Calculations on FeRhS4 (space group P21/c) with PBEsol yield a density of electronic states g(E) within roughly 0.4 eV on either side of the Fermi level of 0.615 states/eV per atom.
Calculations on substitutional Sc on the Mo site (next to 4 S and 2 Se) in Mo3ReS4Se4 (space group No. 44) (1 in 6) with r2SCAN+rVV10 (remark: doubtful: the average over energy may be far from the value at the Fermi level itself, and can even change the other way) yield a density of electronic states g(E) within roughly 0.4 eV on either side of the Fermi level of 0.200 states/eV per atom.
Calculations on a neutral Pt-site vacancy (site 3 of 3) in Ca2Pt4CuGe3 (calcium platinum copper germanide) (space group No. 115) (30-atom cell) with r2SCAN yield a density of electronic states g(E) within roughly 0.4 eV on either side of the Fermi level of 0.461 states/eV per atom.
Calculations on Ga substituting for Al in Fe3Co4Al (space group P4/mmm) (1 in 4) with PBEsol yield a density of electronic states g(E) within roughly 0.4 eV on either side of the Fermi level of 0.685 states/eV per atom, a near-E_F spin polarization of -44.67 %, a total magnetization of the cell of 56.05 μ_B and a largest local magnetic moment (spin contribution) of 2.785 μ_B.
Calculations on substitutional Y on the La site (next to 1 Ga and 7 Zn) in intermetallic La4Zn3Ga (space group No. 166) (1 in 16) with PBEsol yield a density of electronic states g(E) within roughly 0.4 eV on either side of the Fermi level of 0.908 states/eV per atom.
With r2SCAN, we obtain for ordered Ge0.125Si0.875 (space group No. 12) a density of electronic states g(E) within roughly 0.4 eV on either side of the Fermi level of 0.426 states/eV per atom.
Calculations on Ti2Pt2NiCuZn2 (space group No. 115) with AM05 yield a density of electronic states g(E) within roughly 0.4 eV on either side of the Fermi level of 0.721 states/eV per atom.
With r2SCAN, we obtain for CoCu7 (space group I4/mmm) a density of electronic states g(E) within roughly 0.4 eV on either side of the Fermi level of 0.348 states/eV per atom and a largest local magnetic moment (spin contribution) of 1.881 μ_B.
With HSE06, we obtain for intermetallic Ni5Cu2 (space group No. 12) a density of electronic states g(E) within roughly 0.4 eV on either side of the Fermi level of 0.246 states/eV per atom and a largest local magnetic moment (spin contribution) of 1.157 μ_B.
With r2SCAN, we obtain for ordered ZrSi0.25Ge1.75 (space group No. 8) a density of electronic states g(E) within roughly 0.4 eV on either side of the Fermi level of 0.292 states/eV per atom, a Voigt–Reuss–Hill shear modulus of 81.60 GPa, an E_Hill of 198.9 GPa, an excess enthalpy over a mechanical mixture of Cmcm ZrSi2 and Cmcm ZrGe2 of 5.839 meV/atom, a ν_H of 0.219 and a polycrystalline longitudinal sound velocity of 5.729 km/s.
Calculations on intermetallic Fe4PtPd2Ni3 (space group No. 99) with PBEsol yield a density of electronic states g(E) within roughly 0.4 eV on either side of the Fermi level of 0.933 states/eV per atom, a near-E_F spin polarization of -42.41 % and a largest local magnetic moment (spin contribution) of 2.818 μ_B.
With HSE03, we obtain for C15 NbCr2 a density of electronic states g(E) within roughly 0.4 eV on either side of the Fermi level of 0.763 states/eV per atom.